Q: What does DFT (PBEsol) give for monoclinic Ga$_{2}$AlIn$_{3}$N$_{6}$ (C2/m, #12) (remark: doubtful: it includes the strain energy of another functional's geometry)?
A: The energy of mixing from InAlN2 and InGaN2 in the R-3m structure is 3.811 meV/atom.